{"compound": "Sc₃PdO(100) surface", "space_group": "I4/mcm", "system": "12.1-Å-thick slab", "method": "HISS", "work function [eV]": 2.97}